We ran r²SCAN on Mg12Zn2In5 in C2/m and found that its mean Bader charge (Mg) is 1.27 e, its mean Bader charge (Zn) is -2.55 e and its mean Bader charge (In) is -2.02 e.
We ran r²SCAN on MnPt2Au6 in C2/m and found that its largest spin moment within a sphere is 4.26 μB.
We ran r²SCAN on Tm5(BO3)2F9 in C2/c and found that its distance to the next valence band is 0.00 eV.
We ran r²SCAN on CsSnIO6 in P312 and found that its electron mass (in the ab plane) is 0.52 m_e and its electron mass (along c) is 0.94 m_e.
When LiLu2OsO6 in P21/c is calculated with r²SCAN, the largest spin moment within a sphere is 1.35 μB and the best other order less best altermagnet is -0.8 meV per magnetic atom.
When Cr2Ti3Nb(PO4)6 in P1 is calculated with r²SCAN+U, the electrons per atom (filled shells, Cr 3d) is 4.3, the band centre from the valence band top (filled shells, Cr 3d) is -2.19 eV, the electrons per atom (filled shells, Ti 3d) is 2.1, the band centre from the valence band top (filled shells, Ti 3d) is -3.59 eV, the electrons per atom (filled shells, Nb 4d) is 2.6 and the band centre from the valence band top (filled shells, Nb 4d) is -7.34 eV.
We ran r²SCAN shifted to the HSE06 gap + spin-orbit coupling on PoBr in C2/m and found that its refractive index at 589 nm (along b) is 3.00, its refractive index at 589 nm (along c) is 3.50 and its refractive index at 589 nm (perpendicular to the bc plane) is 4.50.
We ran r²SCAN+rVV10 on SrTi3Bi4 in Fmmm and found that its mean Bader basin volume (Sr) is 20.2 Å³, its mean Bader basin volume (Ti) is 13.3 Å³ and its mean Bader basin volume (Bi) is 34.8 Å³.
When KNaRuCl6 in P-31c is calculated with r²SCAN+rVV10 shifted to the HSE06 gap, the refractive index at 589 nm (across c) is 1.76 and the refractive index at 589 nm (along c) is 1.75.
When HfTi2Pd2 in I4/mmm is calculated with r²SCAN, the states at Fermi level with spin-orbit coupling is 0.63 per eV per atom.
When RbTl2MnBr6 in P1 is calculated with r²SCAN+U+rVV10, the effective density of valence states at 300 K is 5.8e+19 per cm³, the distance to the next valence band of its spin is 0.07 eV and the distance to the valence top of the other spin is 0.07 eV.
We ran r²SCAN on La2AgMnSe5 in Cmcm (remark: metallic, and in good metals electrons carry most of the heat) and found that its bulk over shear modulus is 2.81, its longitudinal sound speed is 3.93 km/s, its transverse sound speed is 1.93 km/s, its mean sound speed is 2.16 km/s, its Debye temperature is 223 K and its minimum lattice thermal conductivity is 0.52 W/(m K).
When YMnRuC2 in I-4m2 is calculated with r²SCAN, the shear modulus is 51.7 GPa, the Young's modulus is 140 GPa, the Poisson ratio is 0.35, the density is 7.00 g/cm³, the hydrostatic bulk modulus is 155 GPa and the universal anisotropy index is 5.0.
When CaRhPdAl5 in Imm2 is calculated with r²SCAN, the electrons per atom (filled shells, Rh 4d) is 8.6, the band centre from the Fermi level (filled shells, Rh 4d) is -3.03 eV, the electrons per atom (filled shells, Pd 4d) is 9.4, the band centre from the Fermi level (filled shells, Pd 4d) is -4.23 eV, the electrons per atom (filled shells, Al 3p) is 2.2 and the band centre from the Fermi level (filled shells, Al 3p) is -3.36 eV.
When Ir5Ga2Si in Pbam is calculated with r²SCAN, the colour CIELAB (L*) is 80, the colour CIELAB (a*) is 0.00, the colour CIELAB (b*) is -1 and the colour CIELAB (C*) is 1.
We ran r²SCAN on Hf4Ta2Al3C3 in C2/c and found that its volume is 15.6 Å³/atom.
When CsK2TlBr4 in P2/m is calculated with r²SCAN+rVV10, the electrons per atom (filled shells, Tl 6p) is 0.8, the electrons per atom (filled shells, Br 4p) is 5.7 and the band centre from the valence band top (filled shells, Br 4p) is -1.01 eV.
We ran r²SCAN+rVV10 on KSrTbBr6 in P-31c and found that its nearest neighbours (Tb–Br) is 2.81 Å, its nearest neighbours (Sr–Br) is 3.03 Å and its nearest neighbours (K–Br) is 3.25 Å.
When PrRu4P12 in Im-3 is calculated with r²SCAN, the volume is 15.5 Å³/atom.
When C4H6CdO6 in P-1 is calculated with r²SCAN+rVV10 shifted to the HSE06 gap, the onset of direct absorption at 1 per μm is 4.32 eV, the computed onset above band gap is 0.00 eV, the onset of direct absorption at 10 per μm is 5.10 eV, the direct absorption at 589 nm is 0.00 per μm and the efficiency of an ideal solar cell 0.5 μm thick by direct absorption is 0.0 %.
When CsFeI4 in Ccce is calculated with r²SCAN+U+rVV10, the nearest neighbours (Fe–I) is 2.56 Å and the nearest neighbours (Cs–I) is 3.89 Å.
We ran r²SCAN on YbO(OH) in Pnma and found that its electron effective mass is 28.00 m_e.
We ran r²SCAN on CaPd4In3 in P4/mmm and found that its elastic constant (C11) is 169 GPa, its elastic constant (C12) is 59.0 GPa, its elastic constant (C13) is 92.1 GPa, its elastic constant (C33) is 127 GPa, its elastic constant (C44) is 42.3 GPa and its elastic constant (C66) is 18.3 GPa.
When YZrCo2 in Amm2 is calculated with r²SCAN, the magnetic moment is 0.00 μB/atom.
When VWSi4 in C2/m is calculated with r²SCAN, the reflectance (450 nm) is 48 %, the reflectance (550 nm) is 46 %, the reflectance (633 nm) is 41 % and the reflectance (650 nm) is 40 %.
We ran r²SCAN on LaPtO3 in C2/m and found that its elastic constant (C11) is 223 GPa, its elastic constant (C12) is 98.9 GPa, its elastic constant (C13) is 112 GPa, its elastic constant (C22) is 243 GPa, its elastic constant (C23) is 186 GPa and its elastic constant (C33) is 298 GPa.
We ran r²SCAN+rVV10 shifted to the HSE06 gap on C11H12N2O2 in P-1 and found that its refractive index at long wavelengths is 1.76, its electronic permittivity is 3.10, its refractive index at 589 nm is 1.81, its birefringence at long wavelengths is 0.366, its birefringence at 589 nm is 0.418 and its Abbe number is 23.
We ran r²SCAN + spin-orbit coupling on LaTe2O5Br in I4/mmm and found that its valence spin splitting is 0.00 meV, its valence spin splitting coefficient α is 0.00 eV Å, its conduction spin splitting is 0.00 meV and its conduction spin splitting coefficient α is 0.00 eV Å.
We ran r²SCAN on MgRh3Zn4 in P4/mmm and found that its unscreened plasma energy of free electrons is 5.23 eV, its least unscreened plasma energy over polarisations is 3.75 eV, its lowest plasmon is 13.01 eV, its plasmonic quality −ε1/ε2 at 633 nm is 0.27, its sunlight absorbed by an opaque piece is 39 % and its daylight through a 10 nm film is 28 %.
We ran r²SCAN on MnPd6Ga3 in P21/m and found that its electrons per atom (filled shells, Ga 4p) is 2.1 and its band centre from the Fermi level (filled shells, Ga 4p) is -4.23 eV.
When C7H13N3 in P-1 is calculated with r²SCAN+rVV10, the shear modulus is 6.1 GPa, the Young's modulus is 15.5 GPa, the Poisson ratio is 0.27, the density is 1.33 g/cm³, the hydrostatic bulk modulus is 10.7 GPa and the universal anisotropy index is 2.6.
When ErFe2Ge2 in I4/mmm is calculated with r²SCAN, the permittivity at 633 nm (ε1) is -0.85 and the permittivity at 633 nm (ε2) is 16.